Crystal	System	Functional	Remark	EB(Ir 4f7/2) (EF = 0, calibrated to one experimental line) [eV]	Ir 4f7/2 binding energy shift relative to the substrate peak [eV]
adsorbate-free Ir(111)	surface Ir atom (bonded to 2 H and 9 Ir; 0.1 Å above the adsorbate-free surface's top heavy atom) beside reacted H2 (split into 2 × H (on Ir)), adsorbed at a surface density of 0.98 × 10¹⁴ per cm²	PBEsol ΔSCF on r²SCAN+rVV10 geometries	other products may be lower	60.35	-0.45